{"formula": "GeSiCSn", "sg": "Pm", "case": "neutral Ge vacancy (next to 3 Si and 1 Sn), 32-atom cell, from the pure elements", "xc": "PET-OMat-S (machine-learned potential)", "defect formation enthalpy ΔHf [eV]": 1.24}
{"formula": "MgSnSb2", "sg": "I-42d, no. 122", "xc": "vdW-DF3-opt1", "calculated lowest direct bandgap [eV]": 0.290}
{"formula": "Fe4Ir4Mn4AlGa3", "sg": "P-43m, no. 215", "xc": "PBEsol", "bulk modulus K [GPa]": 192}
{"formula": "Ti8Mn2CoRh5", "sg": "I4/mmm, no. 139", "xc": "r²SCAN", "remark": "doubtful: it includes the strain energy of another functional's geometry", "Ti4MnRh3–Ti4MnCo3 mixing energy (P4/mmm endmembers as reference) [meV atom⁻¹]": -30.68}
{"formula": "RuIr2Si2", "sg": "P-3m1, no. 164", "case": "(0001) face, 10.2 Å thick film", "xc": "PBEsol+DMFT", "largest long-lived d-shell local moment in the paramagnetic state [Bohr magnetons]": 0.139, "largest instantaneous d-electron local moment [Bohr magnetons]": 1.403, "quasiparticle mass enhancement 1/Z": 1.106}
{"formula": "Ti4AgGa3", "sg": "P4/mmm, no. 123", "xc": "MACE-MPA-0 (machine-learned potential)", "mean atomic volume [A^3/atom]": 16.1}
{"formula": "TiRhAl5", "sg": "P4/mmm, no. 123", "case": "V(Ti)⁰, supercell size: 28 atoms, reference: pure elements", "xc": "PBEsol", "defect formation enthalpy ΔHf [eV]": 1.51}
{"formula": "Ba3Ga4Si2", "sg": "C2/m, no. 12", "case": "(110) face, 16.2 Å thick film", "xc": "HSE06", "mean density of states in a window of roughly ±0.2 eV centred on EF [states/eV per atom]": 0.362}